Crystal & Symmetry & Theory & Remark & Result \\
\hline
Ga2SeTe2 & Imm2 & DFT-r2SCAN & doubtful & orientationally averaged effective hole mass (harmonic average) 0.426 m_0 \\
Sr2IrCoSi2 & P-4m2 & DFT-HSE06 & doubtful: it includes the strain energy of another functional's geometry & formation enthalpy -0.57 eV atom⁻¹ \\